We ran mBEEF on Re on the Mg site in magnesium acetylide (space group P4₂/mnm) (1 out of 16) and found that its calculated maximum gap around the Fermi energy is 0.972 eV and its calculated HOMO-LUMO gap is 0.972 eV.